When oxygen replacing nitrogen in beta-silicon nitride (2c (on the threefold axis) N site, charge +1, no free-carrier scattering, 1e20 defects/cm³, averaged over directions) is calculated with HSE06 (partly with r2SCAN force constants) + T-matrix and Boltzmann transport (remark: the same calculation in r2SCAN missed its lab check on dopants that give free carriers; the defect's scattering is probably a little low; this method makes the pure crystal's conductivity far too high), the lattice thermal conductivity at 200 K is 330 W/(m K), the lattice thermal conductivity at 400 K is 127 W/(m K) and the lattice thermal conductivity at 600 K is 77.0 W/(m K).